First-principles data

BaCaSn2O6 [P4/mmm] by DD-r2SCANH -> calculated band gap 4.11 eV
Ga2Sb4N3P3 [P3m1] by HSE06 hybrid DFT -> calculated band gap 0.00 eV
La2PdCdSb2O2 [P-4m2], lattice fixed to that of La2PdZnSb2O2 by HSE06 hybrid DFT -> calculated band gap 0.00 eV
Sc2Ta2BC2 [P1] by HSE06 hybrid DFT -> calculated band gap 0.00 eV
HfTiMo2Si4 [Pmm2], at a pressure of 4.5 GPa by r2SCAN+rVV10 -> calculated band gap 0.00 eV
V3NiGe2Si2 [Pmm2] by DFT (PBEsol) -> calculated band gap 0.00 eV
SrYAgSe3 [Cmcm], +1.5% biaxial strain parallel to (100), zero out-of-plane strain by DFT (PBEsol) -> calculated band gap 1.26 eV
AlSiSb [P3m1], ε_biax = -1.5% in the (11-20) plane by HSE06 hybrid DFT -> calculated band gap 0.51 eV
HfCuSiAs [P4/nmm], under +0.75% shear between [001] and [100] by HSE06 hybrid DFT -> calculated band gap 0.00 eV
Au2Co2TeO6 [C2/m], +4.5% biaxial strain parallel to (010), zero out-of-plane strain by OFR2 -> calculated band gap 0.00 eV
Zr3NiLiCuAl3 [P-62c], at 3 GPa by DFT (PBEsol) -> calculated band gap 0.00 eV
Sn5GeC4 [Cm] by r2SCAN meta-GGA -> calculated band gap 0.00 eV
C36H30N4 [P-1] by PBEsol+D3(BJ) -> calculated band gap 0.69 eV
α-Ta2C [P-3m1], -3% biaxial strain in the (10-10) plane by SCAN -> calculated band gap 0.00 eV [measured: unstrained Ta2C (P-3m1): band gap = 0 eV (a metal, no gap)]
MgZn5S6 [C222], uniaxially strained by -3% along [001] by evGW0@PBEsol -> calculated band gap 3.69 eV
Sr3Mg2Ag2Bi4 [P-3m1], -1.2% biaxial strain in the (0001) plane by HSE06 hybrid DFT -> calculated band gap 0.17 eV
La4Au3Cu [Pmm2], lattice fixed to that of La4Ir3Cu by optB88-vdW -> calculated band gap 0.00 eV
Ru3CoNiCu5 [P4mm], at a pressure of 8 GPa by HSEsol -> calculated band gap 0.00 eV
ordered Cd0.6Hg0.4S [Imm2] by r2SCAN meta-GGA -> calculated band gap 0.69 eV
Y5NiSe4 [I4/m], +2.4% biaxial strain in the (001) plane, other dimensions held by DFT-LDA -> calculated band gap 0.00 eV
monoclinic benzene (C6H6) by DD-r2SCANH -> calculated band gap 7.12 eV
perovskite KNiF3, ε_biax = +0.75% in the (001) plane by DFT (PBEsol) -> calculated band gap 1.27 eV [measured: unstrained KNiF3 (cubic perovskite, Pm-3m): band gap = 6.2 eV (approximate value)]
BaBiCuTe3 [Cmcm] by WC -> calculated band gap 0.71 eV
Zr3TiAs4 [P3m1], at 7.5 GPa by OFR2 -> calculated band gap 0.00 eV